Calculated properties

| Crystal | Space group | Method | Remark | Result |
|---|---|---|---|---|
| TiNbCN | Pmm2 | PBEsol | doubtful | resistivity ρ at 300 K 76 μΩ-cm |
| Nb3C2 | R-3c | r2SCAN+SOC | - | mean atomic volume 13 Å^3/atom |